Task: estimate the ωB97X-D3(BJ) result for the gas-phase ligand exchange W((CH3)3CN)2(N(CH3)2)2 + Si2H6 → WH((CH3)3CN)2(N(CH3)2) + CH3N(CH3)SiH2SiH3.
Answer: newly formed W–H bond distance in product 1 1.73 angstrom, MBO of the newly formed W–H bond in product 1 0.99, first product's Hirshfeld charge on tungsten 0.55 e, distance between the newly bonded Si and N atoms in the second product 1.72 angstrom, Mayer bond order of the new Si-N bond in the second product 1.12 and Hirshfeld charge of the reaction-site Si atom in the second product 0.26 e

Task: estimate the ωB97X-D3(BJ) result for the transition state of the gas-phase ligand exchange WH2Cp2 + AlI3 → WHCp2I + AlHI2 (singlet path).
Answer: breaking W–H bond length 2.42 angstrom, Mayer bond order of the breaking W–H bond 0.26, breaking Al–I bond length 2.54 angstrom, Mayer bond order of the breaking Al–I bond 0.86, W-I distance (forming bond) 3.35 angstrom and Mayer bond order between the bond-forming W and I atoms 0.42

Task: estimate the ωB97X-D3(BJ) result for the metathesis reaction W(CH3)6 + GeH4 → WH(CH3)5 + GeH3CH3 in the gas phase.
Answer: newly formed W–H bond distance in product 1 1.68 angstrom, MBO of the newly formed W–H bond in product 1 0.91, first product's Hirshfeld charge on tungsten 0.58 e, distance between the newly bonded Ge and C atoms in the second product 1.95 angstrom, Mayer bond order of the new Ge-C bond in the second product 1.06 and q(Ge) (Hirshfeld, second product) 0.28 e